Calculated properties

An In atom (bonded to 5 O; 2.99 Å from the defect) at interstitial H (charge +1; as a hydroxyl; nearest metals Ga at 2.3 Å, Zn at 2.6 Å, In at 2.8 Å, In at 2.9 Å and In at 3.0 Å) in InGaZnO₄ (amorphous) was studied in LAK on r2SCAN geometries (remark: such values missed their lab check, which had only other elements; a learned potential made the glass; includes a lasting rearrangement of the glass), where its ¹¹⁵In nuclear quadrupole coupling constant (C_Q) equals 231 MHz.